DFT results

HfGeSn4N8 (Pm, monoclinic) was studied in DFT-PBEsol, where its mass density equals 6.292 g/cm3, its avg. NN distance r_NN equals 1.978 Å, its unit-cell parameter a equals 8.412 Å, its length of lattice vector b equals 3.393 Å, its c lattice constant equals 8.708 Å and its ∠(a, c) of the conventional cell equals 117.1 °. A (110)-oriented surface of rock-salt lithium fluoride (12.9 Å film) was studied in LDA (VWN), where its calculated min. direct gap equals 6.377 eV. Experiment gives bulk LiF (rock salt, Fm-3m) a band gap of 13.7 eV (mostly low-temperature values). Within PBE0, NiO8ICl (R3, rhombohedral) is found to have a largest local spin magnetic moment μ_spin of 1.724 μ_B. Within DFT-r2SCAN, a (110)-oriented film of NiW (about 9 Å thick) is found to have a WF of 4.40 eV.